Calculated properties

- Rh6/W(110), most stable of the structures adsorbed flat: r2SCAN+rVV10 shortest Rh-Rh distance within the cluster 2.78 Å, shortest distance to a surface W atom 2.43 Å, net Bader charge on the cluster -3.76 e, net Hirshfeld spin moment on the cluster 0.0 μB, adhesion energy against the free cluster frozen in this shape (positive if bound) 31.81 eV
- alpha-Al₂O₃, N-for-O substitution paired with H in an interstitial position (N(O)–Hᵢ), most stable configuration of each charge state: DD-r2SCAN (remark: not checked against measurements) lowest principal value of the elastic dipole (positive if it expands the crystal) (charge 0) 2.9 eV, middle principal value of the elastic dipole (positive if it expands the crystal) (charge 0) 5.7 eV, highest principal value of the elastic dipole (positive if it expands the crystal) (charge 0) 9.4 eV